Computed values

formula & space group & system & method & result \\
\hline
h-magnesium oxide & - & +1.5% uniaxial strain along [0001] & AM05 & E_strain 1.626 meV/atom; applied uniaxial stress (σ > 0 for tension) 2.892 GPa \\
Ca2WTeO8 & I-4, #82 & -3% biaxial strain in the (100) plane, other dimensions held & MACE-MPA-0 (machine-learned potential) & E_strain 13.79 meV/atom; average in-plane stress (tensile positive) -5.740 GPa \\
orthorhombic tridymite (SiO2) & C2221 & +1.5% biaxial strain in the (001) plane, other dimensions held & non-SCC DFTB (tight binding) & E_strain 1.477 meV/atom; average in-plane stress (tensile positive) 1.137 GPa \\
silicon diselenide & Ibam, #72 & +1.5% biaxial strain in the (100) plane & LDA & E_strain 2.331 meV/atom; average in-plane stress (tensile positive) 0.928 GPa \\